We ran HSE06 hybrid DFT on the (0 1 0) face of TiSi₃C₄ (space group Cm) (d_slab = 4.7 Å) and found that its mean distance to the closest neighbouring atom is 1.825 Å, its slab thickness d between the centres of the outermost atoms is 3.397 Å and its minimum atomic pair distance r_min is 1.767 Å.
We ran r2SCAN meta-GGA on the (112̄0) face of Y₂C (space group P3̄m1) (d_slab = 3.5 Å) and found that its mean distance to the closest neighbouring atom is 2.257 Å, its slab thickness d between the centres of the outermost atoms is 1.834 Å and its minimum atomic pair distance r_min is 2.257 Å.
We ran HSE06 hybrid DFT on the (0 1 0) face of Cu₂SiS₃ (space group Fdd2) (d_slab = 11.0 Å) and found that its mean distance to the closest neighbouring atom is 2.161 Å, its slab thickness d between the centres of the outermost atoms is 9.902 Å and its minimum atomic pair distance r_min is 2.060 Å.
We ran r2SCAN meta-GGA on the (1 0 1) face of Ta₅W₄Zn (space group P4/mmm) (d_slab = 12.7 Å) and found that its mean distance to the closest neighbouring atom is 2.709 Å, its slab thickness d between the centres of the outermost atoms is 11.65 Å and its minimum atomic pair distance r_min is 2.592 Å.
We ran r2SCAN meta-GGA on the (10-10) surface of Hf2Pd3In (space group P-3m1) (12.0 Å film) and found that its mean distance to the closest neighbouring atom is 2.717 Å, its slab thickness d between the centres of the outermost atoms is 10.59 Å and its minimum atomic pair distance r_min is 2.644 Å.
When the (0001) face of trigonal Na₃InCl₆ (d_slab = 6.2 Å) is calculated with HSE06 hybrid DFT, the mean distance to the closest neighbouring atom is 2.576 Å, the slab thickness d between the centres of the outermost atoms is 3.966 Å and the minimum atomic pair distance r_min is 2.533 Å.
When the (0 0 1) face of Zr₂N₂O (space group C2/m) (d_slab = 12.2 Å) is calculated with HSE06 hybrid DFT, the mean distance to the closest neighbouring atom is 2.042 Å, the slab thickness d between the centres of the outermost atoms is 10.80 Å and the minimum atomic pair distance r_min is 1.901 Å.
When the (1 0 0) face of BaCuBiAs (space group P4/nmm) (d_slab = 8.7 Å) is calculated with DFT (PBEsol), the mean distance to the closest neighbouring atom is 2.733 Å, the slab thickness d between the centres of the outermost atoms is 6.691 Å and the minimum atomic pair distance r_min is 2.330 Å.
We ran DFT (PBEsol) on a thin film exposing the (110) face of ScHf₃Pt₂ (~8 Å thick, indexed on the ordered crystal's axes, outermost Sc replaced by Li) and found that its mean distance to the closest neighbouring atom is 2.643 Å, its geometric thickness (center to center of the outermost atoms) is 7.078 Å and its separation between a replacement atom and the closest atom in the rest of the thin film is 2.827 Å.
We ran r2SCAN meta-GGA on the (101̄0) face of HfN (space group P6₃/mmc) (d_slab = 10.8 Å) and found that its mean distance to the closest neighbouring atom is 2.216 Å, its slab thickness d between the centres of the outermost atoms is 9.514 Å and its minimum atomic pair distance r_min is 2.171 Å.
When the (1 0 1) face of SrSc₂In₃ (space group P4/mmm) (d_slab = 10.4 Å) is calculated with r2SCAN meta-GGA, the mean distance to the closest neighbouring atom is 3.069 Å, the slab thickness d between the centres of the outermost atoms is 8.709 Å and the minimum atomic pair distance r_min is 2.907 Å.
When the (001) surface of Bi3GaO6 (space group P21/c) (8.1 Å film) is calculated with DFT (PBEsol), the mean distance to the closest neighbouring atom is 2.023 Å, the slab thickness d between the centres of the outermost atoms is 7.617 Å and the minimum atomic pair distance r_min is 1.892 Å.
We ran r2SCAN meta-GGA on the (1 0 0) face of AgCuAl (space group P2₁/m) (d_slab = 8.2 Å) and found that its mean distance to the closest neighbouring atom is 2.602 Å, its slab thickness d between the centres of the outermost atoms is 6.884 Å and its minimum atomic pair distance r_min is 2.585 Å.
We ran DFT (PBEsol) on the (1 1 0) face of Fe₄Pt₄Ni (space group I4/mmm) (d_slab = 11.4 Å) and found that its mean distance to the closest neighbouring atom is 2.598 Å, its slab thickness d between the centres of the outermost atoms is 9.529 Å and its minimum atomic pair distance r_min is 2.585 Å.
When a (001) film of AgBS2 (about 9 Å thick (on the ordered crystal's own axes), with Te for the outermost S) is calculated with DFT (PBEsol), the mean distance to the closest neighbouring atom is 2.028 Å, the geometric thickness (center to center of the outermost atoms) is 9.452 Å and the separation between a replacement atom and the closest atom in the rest of the thin film is 2.096 Å.
We ran r2SCAN meta-GGA on the (1 0 1) face of AuAgIn₄ (space group P4/mmm) (d_slab = 11.3 Å) and found that its mean distance to the closest neighbouring atom is 2.843 Å, its slab thickness d between the centres of the outermost atoms is 9.635 Å and its minimum atomic pair distance r_min is 2.824 Å.
We ran HSE06 hybrid DFT on the (1 0 0) face of Ag₂InGaTe₄ (space group I4̄2m) (d_slab = 9.4 Å) and found that its mean distance to the closest neighbouring atom is 2.735 Å, its slab thickness d between the centres of the outermost atoms is 9.161 Å and its minimum atomic pair distance r_min is 2.654 Å.
We ran r2SCAN meta-GGA on the (1 1 0) face of TiTaWRu (space group P4mm) (d_slab = 13.3 Å) and found that its mean distance to the closest neighbouring atom is 2.672 Å, its slab thickness d between the centres of the outermost atoms is 11.10 Å and its minimum atomic pair distance r_min is 2.592 Å.
When the (1 1 0) face of MnP-type PdGe (space group Pnma) (d_slab = 6.1 Å) is calculated with r2SCAN meta-GGA, the mean distance to the closest neighbouring atom is 2.420 Å, the slab thickness d between the centres of the outermost atoms is 5.557 Å and the minimum atomic pair distance r_min is 2.362 Å.
When the (112̄0) face of TiNb₂Ru₃ (space group P3̄m1) (d_slab = 6.6 Å) is calculated with r2SCAN meta-GGA, the mean distance to the closest neighbouring atom is 2.632 Å, the slab thickness d between the centres of the outermost atoms is 4.591 Å and the minimum atomic pair distance r_min is 2.558 Å.
When CsSr₂O₆I (space group R3) is calculated with r2SCAN meta-GGA (remark: doubtful: two programs disagree under PBEsol), the mean distance to the closest neighbouring atom is 2.094 Å.
When the (0 1 0) face of Zr₂CoSi (space group Pmc2₁) (d_slab = 10.6 Å) is calculated with r2SCAN meta-GGA, the mean distance to the closest neighbouring atom is 2.493 Å, the slab thickness d between the centres of the outermost atoms is 9.249 Å and the minimum atomic pair distance r_min is 2.242 Å.
We ran r2SCAN meta-GGA on the (001) surface of Ca4Rh2Zn3 (space group C2/m) (13.1 Å film) and found that its mean distance to the closest neighbouring atom is 2.692 Å, its slab thickness d between the centres of the outermost atoms is 11.51 Å and its minimum atomic pair distance r_min is 2.478 Å.
When an atomically thin sheet of SbBO₃ (space group P1̄) (1 monolayer) is calculated with rVV10, the mean distance to the closest neighbouring atom is 1.511 Å, the geometric thickness (center to center of the outermost atoms) is 3.841 Å, the a-axis lattice constant is 4.603 Å and the b-axis lattice constant is 4.825 Å.